First-principles data

[r2SCAN+rVV10] F/GaAs(110) with 11.8 F atoms nm⁻² adsorbed on the originally clean surface, in-plane supercell area: 1.35 nm2 (remark: a rebuilt layer, which a real surface needn't reach): number of severed backbonds in the slab cell = 18